| Compound | Space group | Functional | Remark | ΔHf [eV/atom] |
|---|---|---|---|---|
| INNb | P-6m2, no. 187 | DFT-PBE | doubtful: it includes the strain energy of another functional's geometry | -0.09 |